Calculated properties

crystal, symmetry, system, method, remark, result
intermetallic Hf2IrAl8, P4/mmm, "neutral interstitial oxygen atom, 33-site supercell", PBEsol, -, DOS near EF (about ±0.4 eV) 0.357 states/eV per atom
intermetallic Zr6Co4AgAu, I4/mmm, -, LDA, "doubtful: the cells may be in different spin or electronic states, so their differences needn't come from the stated change", DOS near EF (about ±0.4 eV) 1.071 states/eV per atom
intermetallic Mg8Pd2Sn3, Cmmm, "neutral magnesium vacancy (7-fold site), 26-site supercell", LDA, -, DOS near EF (about ±0.4 eV) 0.329 states/eV per atom
intermetallic Pd12Au3Bi, P4/mmm, "neutral gold-on-palladium antisite defect (site 1 of 5), 32-site supercell", r2SCAN, -, DOS near EF (about ±0.4 eV) 0.967 states/eV per atom
rhodium nickel indium carbide Rh2NiInC, P4/mmm, "neutral indium vacancy, 30-site supercell", TM, -, DOS near EF (about ±0.4 eV) 0.485 states/eV per atom
Ti3HfS2Se4Te2, Cm, -, rev-vdW-DF2, doubtful, DOS near EF (about ±0.4 eV) 0.386 states/eV per atom
tantalum niobium titanium carbide Ta3Nb2TiC6, P-1, "neutral carbon vacancy (next to 2 Nb, 3 Ta and 1 Ti), 24-site supercell", LDA, -, DOS near EF (about ±0.4 eV) 0.334 states/eV per atom
MnNi2O4, Fd-3m, -, PBEsol, doubtful: two programs disagree under PBEsol, DOS near EF (about ±0.4 eV) 0.790 states/eV per atom; maximum local spin moment 0.000 μB
intermetallic NbPt12Zn3, P4/mmm, "gallium substitutional on platinum (site 2 of 5), 1 of 24 replaced", r2SCAN+rVV10, -, DOS near EF (about ±0.4 eV) 0.565 states/eV per atom
lanthanum nitride LaN2, I4/mmm, -, r2SCAN, -, DOS near EF (about ±0.4 eV) 0.569 states/eV per atom
intermetallic Y2Pd2In, P4/mbm, "cadmium substitutional on palladium, 1 of 12 replaced", optPBE-vdW, -, DOS near EF (about ±0.4 eV) 0.633 states/eV per atom
intermetallic Y5Ir3, P6_3/mcm, "lutetium substitutional on yttrium (14-fold site), 1 of 20 replaced", HISS, -, DOS near EF (about ±0.4 eV) 0.564 states/eV per atom
Ti3Nb3Al10, Cmmm, "Zr substituting for Nb (next to 12 Al), 1 in 6", HSEsol, -, DOS near EF (about ±0.4 eV) 0.368 states/eV per atom
intermetallic MoMnFeGa, F-43m, "germanium substitutional on gallium, 1 of 8 replaced", r2SCAN, -, DOS near EF (about ±0.4 eV) 0.336 states/eV per atom
nickel silicide Ni2Si3, P6_3/mmc, "neutral nickel vacancy, 40-site supercell", HSE06, -, DOS near EF (about ±0.4 eV) 0.221 states/eV per atom
plutonium chloride PuCl3, P6_3/m, "neutral plutonium vacancy, 24-site supercell", LDA+U, doubtful, DOS near EF (about ±0.4 eV) 0.597 states/eV per atom; spin polarisation in the vicinity of the Fermi level 56.03 %
rock-salt TaC, Fm-3m, "Al substituting for Ta, 6.25% Al", r2SCAN+SOC, -, DOS near EF (about ±0.4 eV) 0.311 states/eV per atom
barium tin nitride Ba3SnN, P6_3/mmc, "neutral tin vacancy, 30-site supercell", HSE06, -, DOS near EF (about ±0.4 eV) 0.577 states/eV per atom
scandium phosphide Sc7P3, P6_3mc, "neutral scandium vacancy (site 1 of 3), 40-site supercell", WC, -, DOS near EF (about ±0.4 eV) 1.046 states/eV per atom
SnAl3IrY3Ge, P3, "neutral aluminum vacancy, 27-site supercell", HSE06, -, DOS near EF (about ±0.4 eV) 0.271 states/eV per atom
nickel aluminum oxide NiAl2O4, I4_1/amd, -, N12, -, DOS near EF (about ±0.4 eV) 0.430 states/eV per atom; spin polarisation in the vicinity of the Fermi level -99.86 %; maximum local spin moment 1.510 μB
intermetallic Mn5Fe3, Cmmm, "neutral interstitial nitrogen atom, 32-site supercell", r2SCAN, doubtful: the cell may not be fully relaxed, DOS near EF (about ±0.4 eV) 0.943 states/eV per atom; spin polarisation in the vicinity of the Fermi level -11.54 %; total magnetization of the cell 97.37 μB; maximum local spin moment 3.394 μB
Sn7Ge3Si4, P1, "neutral silicon vacancy (site 1 of 4), 42-site supercell", AM05, doubtful: a label or description may not fit the structure that was computed, DOS near EF (about ±0.4 eV) 0.217 states/eV per atom
intermetallic ScHfIrRh, F-43m, "silver substitutional on rhodium, 1 of 8 replaced", PBEsol, -, DOS near EF (about ±0.4 eV) 0.614 states/eV per atom